First-principles data

When the (101) surface of Al2SiSe (I-42d) is calculated with r2SCAN meta-GGA (remark: may be polar), the surface energy per unit area is 0.91 J/m^2.
When the (001) surface of RbReO4 (I41/a) is calculated with r2SCAN+rVV10, the surface energy per unit area is 0.27 J/m^2.
We ran r2SCAN meta-GGA on the (001) surface of Al15Sn8SbO32 (P1) and found that its surface energy per unit area is 0.67 J/m^2.
We ran r2SCAN+rVV10 on the (001) Bi6N8O32RhTh surface (Cm) and found that its surface energy per unit area is 0.15 J/m^2.
When the (10-1) surface of Zr3Ta8C7 (C2/m) is calculated with r2SCAN meta-GGA, the surface energy per unit area is 2.26 J/m^2.
When the (201) CoCuO2 surface (P42/mmc) is calculated with r2SCAN+U, the surface energy per unit area is 1.19 J/m^2.
We ran r2SCAN meta-GGA on the (01-18) C4TiW3 surface (R3m) and found that its surface energy per unit area is 3.40 J/m^2.
When the (001) Al6Ni5 surface (Immm) (nonmagnetic calculation) is calculated with r2SCAN meta-GGA, the surface energy per unit area is 1.82 J/m^2.
We ran r2SCAN meta-GGA on the (100) AlCoGeO5 surface (P-1) (nonmagnetic calculation) and found that its surface energy per unit area is 1.27 J/m^2.
When the (021) Hf3O8Sn surface (P2) is calculated with r2SCAN meta-GGA, the surface energy per unit area is 1.61 J/m^2.
When the (20-1) BiNbO5 surface (Cc) is calculated with r2SCAN meta-GGA (remark: may be polar), the surface energy per unit area is 0.82 J/m^2.
We ran r2SCAN meta-GGA on the (100) CoLi7O16 surface (C2/m) and found that its surface energy per unit area is 0.61 J/m^2.
We ran r2SCAN+rVV10 on the (110) surface of In2Se2S (I41md) (remark: perhaps lowered by a distortion) and found that its surface energy per unit area is 0.46 J/m^2.
When the (111) InZn4 surface (Cmcm) is calculated with r2SCAN meta-GGA, the surface energy per unit area is 0.53 J/m^2.
We ran r2SCAN meta-GGA on the (10-17) Cr4N5Zr surface (R-3m) and found that its surface energy per unit area is 1.82 J/m^2.
We ran r2SCAN meta-GGA on the (0001) AlPt5 surface (P-62m) and found that its surface energy per unit area is 1.55 J/m^2.
We ran r2SCAN+rVV10 on the (0001) copper monotelluride surface (P3m1) and found that its surface energy per unit area is 0.25 J/m^2.
We ran r2SCAN meta-GGA on the (103) surface of NiRh2Bi6 (Pnnm) (no spin) and found that its surface energy per unit area is 0.64 J/m^2.
We ran r2SCAN+rVV10 on the (0001) MoS3Se11V6 surface (R3) and found that its surface energy per unit area is 0.19 J/m^2.
We ran r2SCAN meta-GGA on the (110) AgLu2Zn surface (Fm-3m) and found that its surface energy per unit area is 1.24 J/m^2.
We ran r2SCAN meta-GGA on the (10-11) IrPt3Sn4 surface (P-3m1) and found that its surface energy per unit area is 1.24 J/m^2.
We ran r2SCAN meta-GGA on the (001) HfNi surface (Pnma) (nonmagnetic calculation) and found that its surface energy per unit area is 2.13 J/m^2.
We ran r2SCAN+rVV10 on the (110) AgBeCuSiTe4 surface (I-4) and found that its surface energy per unit area is 0.62 J/m^2.
When the (131) CuOTi3 surface (Cmcm) is calculated with r2SCAN meta-GGA, the surface energy per unit area is 2.08 J/m^2.